Simulation summary

PBE0-D3(BJ)/SMD//B3LYP-D4 run on the aqueous cleavage of the Ge-O bond of GeH2(GeH3)-OH (a cluster model of germanium) by H3PO4, 3 further explicit waters, etchant at 1 mol/L, associative path (remark: this method missed its lab check; the change with temperature is unreliable) finished: log10 k (Eyring, per bond, k in s⁻¹, 80 °C, 1 M etchant) = 4.5, log10 k (Eyring, per bond, k in s⁻¹, 160 °C, 1 M etchant) = 4.3
HSE06 run on zinc-blende SiGe (space group F-43m), Ta on Si's site, an ordered alloy, in its lowest form at each charge (remark: not checked against measurements) finished: Ω_rel at q = 0 = 11.0 Å3, lowest (most negative or least positive) strain derivative of the formation energy among defect orientations, (001) biaxial tension, q = 0 = -92 meV/%, upper bound over defect orientations of the formation energy change per unit tensile biaxial strain in the (001) plane, defect charge 0 = -44 meV/%, strain derivative of the defect formation energy for uniaxial stress along [110] (tensile strain positive), charge state 0, minimum over defect orientations = -44 meV/%, strain derivative of the defect formation energy for uniaxial stress along [110] (tensile strain positive), charge state 0, maximum over defect orientations = -21 meV/%